| Formula | Symmetry | Case | Functional | Incompressibility [GPa] | experimental value |
|---|---|---|---|---|---|
| Sn2Ir | Fm-3m, no. 225 | NSP calculation | r2SCAN | 129 | - |
| Be2Zr | P6/mmm, no. 191 | - | r2SCAN | 123 | - |
| phosphorus pentoxide | P321, no. 150 | - | r2SCAN+rVV10 | 42 | P2O5 (amorphous): bulk modulus = 25.3 GPa |
| GdTiN2 | R-3m | - | PBE | 200 | - |
| Pd4Rh5Ti2Mg | Pmm2, no. 25 | - | r2SCAN | 197 | - |
| cotunnite-type ZrO2 | Pnma | - | r2SCAN | 240 | bulk modulus = 316 GPa (OII) |
| V2AuS4 | Imm2, no. 44 | - | r2SCAN | 59 | - |
| OsCeB2 | Pnma, no. 62 | - | r2SCAN | 213 | - |
| Sr2Ca2Bi2O | I4/mmm | - | r2SCAN | 45 | - |
| Au3AgY2Lu2 | P-4m2, no. 115 | - | r2SCAN | 95 | - |
| Li2Be3GeN4 | C2/m | - | r2SCAN | 122 | - |
| RbH2PO4 | P21/c | - | r2SCAN | 101 | - |